Pb2HfTiO6 (Pmm2, #25) by LAK (remark: doubtful) -> electron effective mass m* 1.31 m₀
HfZrTi2O8 (C222, #21), +3% [010] uniaxial strain by PBE (remark: doubtful) -> electron effective mass m* 0.87 m₀
HfPtSi (F-43m, #216) by PBEsol -> electron effective mass m* 1.04 m₀
Li6Hf2O7 (C2/c, #15), under biaxial strain of -3% in the (001) plane by PBE -> electron effective mass m* 0.80 m₀